Computed values

Compound & Space group & Case & Functional & Remark & Substitution energy [eV] \\
\hline
HgAl$_{2}$S$_{4}$ & I4$_{1}$/amd & Tl at the Hg position, 1 of 4 replaced & DFT-PBE & doubtful & 0.65 \\
Ca$_{2}$Cu$_{6}$P$_{5}$ & Fmmm & Hf at the Ca position, 1 of 4 replaced & PET-OMat-S (machine-learned potential) & - & 1.92 \\
BN & P-6m2 & O at the N position (site 1 of 2), 1 of 18 replaced & SevenNet-l3i5 (machine-learned potential) & doubtful: it includes the strain energy of another functional's geometry & -0.94 \\
CdZn$_{3}$O$_{4}$ & Pm & Mg at the Zn position (site 1 of 3), 1 of 12 replaced & DFT (r2SCAN) & - & -2.54 \\
PdNiZn2 & Pmmm & Au substituting for Pd, 1 in 8 & DFT (r2SCAN) & doubtful: it includes the strain energy of another functional's geometry & 0.77 \\
ScZnAlO4 & R3m & Si substituting for Al, 1 in 4 & SevenNet-0 (machine-learned potential) & - & 2.47 \\
YSc$_{2}$InN$_{4}$ & Pmmm & S at the N position (next to 2 In, 2 Sc and 2 Y), 1 of 16 replaced & DFT-PBE & doubtful: it includes the strain energy of another functional's geometry & 1.09 \\
TaMoS2Se2 & P-6m2 & P substituting for S, 1 in 8 & PBE+D3(BJ) & - & 1.50 \\
Li2MgSi & P-43m & Zn substituting for Li (site 1 of 3), 1 in 16 & DFT-PBEsol & doubtful & 0.76 \\
SnSi$_{3}$C$_{4}$ & P-43m & B at the C position, 1 of 16 replaced & PET-OMat-S (machine-learned potential) & - & 1.24 \\
chalcopyrite CdSiAs$_{2}$ & - & In at the Cd position, 1 of 8 replaced & DFT-PBE & - & 0.64 \\
Pb3SSe2 & I4/mmm & P substituting for Se, 1 in 10 & DFT-PBEsol & - & 1.73 \\
Y$_{3}$ScCu$_{4}$ & Im-3m & Ca at the Sc position, 1 of 4 replaced & DFT-PBE & doubtful & 0.13 \\
TaSe$_{2}$ & P6$_{3}$/mmc & Bi at the Se position, 1 of 16 replaced & optB88-vdW & doubtful: it includes the strain energy of another functional's geometry & 2.07 \\
ordered Hf0.5Ti0.5GaAs & C2, No. 5 & Nb dopant on a Ti site (NbTi), 1 in every 6 substituted & DFT-PBEsol & - & 0.15 \\
Mo$_{2}$Se$_{3}$Te & P3m1 & Bi at the Se position (site 3 of 3), doped at 1 in 12, biaxially strained by -1.5% in the (0001) plane & PET-OMat-S+D3(BJ) (machine-learned potential) & - & 1.72 \\
Hf$_{3}$AlN & Cmcm & C at the N position, 1 of 6 replaced & rSCAN & doubtful: it includes the strain energy of another functional's geometry & 1.84 \\
MgHfSi$_{2}$O$_{7}$ & C2 & Ga at the Si position, 1 of 6 replaced & DFT-PBE & - & 5.31 \\
MoS$_{2}$ & - & Re at the Mo position in a sheet, 1 of 12 replaced & MACE-MPA-0+D3(BJ) (machine-learned potential) & - & 1.20 \\
Li2TaNbO6 & R3 & W substituting for Ta, 1 in 4 & DFT-PBE & - & 3.29 \\
delafossite PdCoO$_{2}$ & R-3m & Fe at the Co position, 1 of 7 replaced & DFT-PBE & - & -0.15 \\
WMoAl10 & P312 & Zn substituting for Al (site 2 of 5), 1 in 30 & DFT (r2SCAN) & - & 0.65 \\
MgZnSiO$_{4}$ & Imma & Al at the Si position, 1 of 8 replaced & PET-OMat-S (machine-learned potential) & - & -0.39 \\
α-Si$_{3}$N$_{4}$ & P31c & Al at the Si position (site 2 of 2), 1 of 12 replaced & PBEsol+D3(BJ) & doubtful: it includes the strain energy of another functional's geometry & 1.77 \\
SrLaAlO$_{4}$ & I4mm & Hg at the Al position, 1 of 5 replaced & DFT-PBEsol & - & 10.14 \\
montroydite (HgO) & Pnma & F at the O position, 1 of 16 replaced & DFT (LDA) & doubtful: it includes the strain energy of another functional's geometry & -0.79 \\
ZrTiN$_{2}$ & P4/mmm & Mn at the Ti position, 1 of 8 replaced & MACE-MPA-0 (machine-learned potential) & - & 2.83 \\
SrCaZr$_{2}$Al$_{8}$ & R3m & Ti at the Zr position (next to 12 Al, 1 Ca and 3 Zr), 1 of 8 replaced & PET-OMat-S (machine-learned potential) & - & 0.76 \\
Hf$_{4}$CN$_{3}$ & Pm-3m & Ti at the Hf position (next to 6 N), 1 of 16 replaced & PET-MAD-S 1.6 (machine-learned potential) & - & -0.02 \\
GeSi$_{3}$C$_{3}$Sn & P3m1 & Al at the Ge position, 1 of 4 replaced & PET-OMat-S (machine-learned potential) & - & 0.02 \\
CsLi$_{2}$Cl$_{3}$ & Cmcm & Cd at the Li position, 1 of 8 replaced & revPBE & doubtful: it includes the strain energy of another functional's geometry & 3.50 \\
RuCo$_{5}$Al$_{6}$ & P4/mmm & Mn at the Co position (site 1 of 3), 1 of 10 replaced & PET-OMat-S (machine-learned potential) & - & 0.91 \\